Calculated properties

DFT-r2SCAN predicts that a Zn atom (bonded to 4 O; 2.52 Å from the defect) at interstitial H (charge -1; as a hydroxyl; nearest metals Zn at 2.5 Å, Zn at 2.6 Å, Zn at 2.7 Å, Zn at 2.8 Å and Zn at 2.9 Å) in amorphous ternary oxide containing gallium and zinc in a mole ratio of 1 to 5 (remark: such values missed their lab check; a learned potential made the glass; metals trap two of the electrons, and in HSE06 such forms are almost never as stable as charge +1; includes a lasting rearrangement of the glass) has a ⁶⁷Zn NQCC (C_Q) of 28.9 MHz and a quadrupolar asymmetry parameter ηQ of 0.69.
DFT-r2SCAN predicts that a Zn atom (bonded to 4 O; to 5 O without the defect; 3.70 Å from the defect) at an O vacancy holding one H (charge -1; as H on metal; the missing O was bonded to 3 In and 2 Zn; nearest metals In at 1.8 Å, Zn at 2.1 Å, In at 2.3 Å, In at 2.8 Å and Zn at 2.9 Å) in amorphous In-Zn oxide (In:Zn = 1:2) (remark: such values missed their lab check; a learned potential made the glass; it may ionize in a larger cell; metals trap two of the electrons, and in HSE06 such forms are almost never as stable as charge +1) has a ⁶⁷Zn NQCC (C_Q) of -19.6 MHz and a quadrupolar asymmetry parameter ηQ of 0.71.
DFT-r2SCAN predicts that a Zn atom (bonded to 4 O; 2.72 Å from the defect) at interstitial H (charge -1; as H on metal; nearest metals Ga at 1.7 Å, Ga at 1.8 Å, Ga at 2.6 Å, Zn at 2.7 Å and In at 3.1 Å) in a-InGaZnO (In:Ga:Zn = 1:4:1) (remark: such values missed their lab check; a learned potential made the glass; usually not the lowest form at this charge; the sign means little, as η is near 1) has a ⁶⁷Zn NQCC (C_Q) of 25.0 MHz and a quadrupolar asymmetry parameter ηQ of 0.94.
DFT-r2SCAN predicts that a Zn atom (bonded to 4 O at 1.92 to 2.09 Å) in amorphous ternary oxide containing indium and zinc in a mole ratio of 1 to 5 (defect-free, melt-quenched sample 5) (remark: such values missed their lab check; a learned potential made the glass) has a ⁶⁷Zn NQCC (C_Q) of 25.7 MHz and a quadrupolar asymmetry parameter ηQ of 0.56.
LAK on r2SCAN geometries predicts that a Zn atom (bonded to 4 O; 3.61 Å from the defect) at an O vacancy (charge 0; the missing O was bonded to 1 Ga and 2 Zn; nearest metals Ga at 1.5 Å, Zn at 1.6 Å, Zn at 1.7 Å, Zn at 3.5 Å and Zn at 3.6 Å) in amorphous ternary oxide containing gallium and zinc in a mole ratio of 1 to 1 (remark: such values missed their lab check; a learned potential made the glass) has a ⁶⁷Zn NQCC (C_Q) of 23.9 MHz.
LAK on r2SCAN geometries gives a Zn atom (bonded to 4 O; 3.59 Å from the defect) at an O vacancy holding one H (charge -1; as H on metal; the missing O was bonded to 2 Ga and 2 Zn; nearest metals Zn at 1.8 Å, Zn at 2.2 Å, Ga at 2.7 Å, Ga at 3.1 Å and Ga at 3.4 Å) in a-InGaZnO (In:Ga:Zn = 1:3:6) (remark: such values missed their lab check; a learned potential made the glass; it may ionize in a larger cell; metals trap two of the electrons, and in HSE06 such forms are almost never as stable as charge +1) a ⁶⁷Zn NQCC (C_Q) of -15.0 MHz.
DFT-r2SCAN gives a Zn atom (bonded to 4 O; 2.73 Å from the defect) at interstitial H (charge -1; as a hydroxyl; nearest metals In at 2.4 Å, In at 2.6 Å, Zn at 2.7 Å, Zn at 2.7 Å and In at 2.8 Å) in amorphous ternary oxide containing indium and zinc in a mole ratio of 2 to 1 (remark: such values missed their lab check; a learned potential made the glass; it may ionize in a larger cell; metals trap two of the electrons, and in HSE06 such forms are almost never as stable as charge +1) a ⁶⁷Zn NQCC (C_Q) of 20.4 MHz and a quadrupolar asymmetry parameter ηQ of 0.32.
HSE06 on r2SCAN geometries predicts that a Zn atom (bonded to 4 O at 1.89 to 2.05 Å) in amorphous ternary oxide containing gallium and zinc in a mole ratio of 2 to 1 (defect-free, melt-quenched sample 5) (remark: such values missed their lab check; a learned potential made the glass) has a ⁶⁷Zn NQCC (C_Q) of 23.2 MHz.
HSE06 on r2SCAN geometries gives a Zn atom (bonded to 4 O; 3.80 Å from the defect) at an O vacancy holding one H (charge +1; as H on metal; the missing O was bonded to 3 In and 1 Ga; nearest metals Ga at 1.8 Å, In at 2.2 Å, In at 2.5 Å, In at 2.8 Å and In at 3.6 Å) in a-InGaZnO (In:Ga:Zn = 10:1:1) (remark: such values missed their lab check; a learned potential made the glass; the structure isn't a minimum in HSE06) a ⁶⁷Zn NQCC (C_Q) of 27.4 MHz.
DFT-r2SCAN gives a Zn atom (bonded to 4 O at 1.86 to 2.01 Å) in a-InGaZnO (In:Ga:Zn = 1:3:2) (defect-free, melt-quenched sample 6) (remark: such values missed their lab check; a learned potential made the glass) a ⁶⁷Zn NQCC (C_Q) of -23.2 MHz and a quadrupolar asymmetry parameter ηQ of 0.57.
DFT-r2SCAN predicts that a Zn atom (bonded to 3 O and 1 H; to 4 O without the defect; 1.82 Å from the defect) at an O vacancy holding two H (charge 0; as two H on metals; the missing O was bonded to 1 In, 1 Ga and 1 Zn; nearest metals Ga at 1.7 Å, Zn at 2.0 Å, In at 2.6 Å, Zn at 3.0 Å and In at 3.6 Å) in a-InGaZnO4 (low density, 5.24 g/cc) (remark: such values missed their lab check; a learned potential made the glass; includes a lasting rearrangement of the glass) has a ⁶⁷Zn NQCC (C_Q) of 28.3 MHz and a quadrupolar asymmetry parameter ηQ of 0.48.
DFT-r2SCAN predicts that a Zn atom (bonded to 4 O; to 5 O without the defect; 3.56 Å from the defect) at an O vacancy holding one H (charge -1; as H on metal; the missing O was bonded to 3 Ga; nearest metals Ga at 1.8 Å, Ga at 1.8 Å, Ga at 1.9 Å, Zn at 3.6 Å and Ga at 3.6 Å) in amorphous Ga-Zn oxide (Ga:Zn = 5:1) (remark: such values missed their lab check; a learned potential made the glass; metals trap two of the electrons; the sign means little, as η is near 1) has a ⁶⁷Zn NQCC (C_Q) of -22.3 MHz and a quadrupolar asymmetry parameter ηQ of 0.90.